First-principles data

formula, space group, functional, longitudinal modulus used as AMSET input [GPa]
SnGa4O8, C2/m, strained cells' stresses (r²SCAN), 262
AlHg2CuTe4, Pmn21, strained cells' stresses (r²SCAN+rVV10), 74
AlInCdTe4, I-4, strained cells' stresses (r²SCAN+rVV10), 54
Si3As4, P-43m, strained cells' stresses (r²SCAN+rVV10), 131
Bi5CsS8, C2/m, strained cells' stresses (r²SCAN+rVV10), 56
CsTeSe3, P21/c, strained cells' stresses (r²SCAN+rVV10), 30
TiSr4N4, P-1, strained cells' stresses (r²SCAN+rVV10), 128
Ca3(BO3)P, P63/mmc, strained cells' stresses (r²SCAN+rVV10), 141
AgSrTeF, P4/nmm, strained cells' stresses (r²SCAN+rVV10), 88